monoclinic ZrO2 (P21/c), interstitial F next to interstitial H, charge -1, spin 1/2, about C1 symmetry, nucleus: Zr with 7 O at 2.06 to 2.28 Å, 3.34 Å from the atom with the most spin | r2SCAN on HSE06 geometries (remark: not checked against measurements; this charge is never the stable one) | quadrupolar coupling constant of ⁹¹Zr: -21.0 MHz